InGaZnO4 in a low-density amorphous state at 4.75 g/cm³, O atom (bonded to 1 In, 1 Ga and 2 Zn; 3.78 Å from the defect) at an O vacancy holding one H (charge -1; as H on metal; the missing O was bonded to 2 In, 1 Ga and 1 Zn; nearest metals Zn at 2.1 Å, Ga at 2.2 Å, In at 2.6 Å, Ga at 3.2 Å and In at 3.2 Å); r²SCAN (remark: not checked against measurements; a learned potential made the glass; it may ionize in a larger cell; metals trap two of the electrons, and in HSE06 such forms are almost never as stable as charge +1; includes a lasting rearrangement of the glass; without the cell's charged background, about 0.2 eV higher per unit of positive charge; with the core hole its sign may differ); ΔE_B(O 1s, initial state) with respect to the pristine-film O average 0.01 eV; initial-state chemical shift of the O 1s XPS binding energy from the same atom's defect-free value -0.01 eV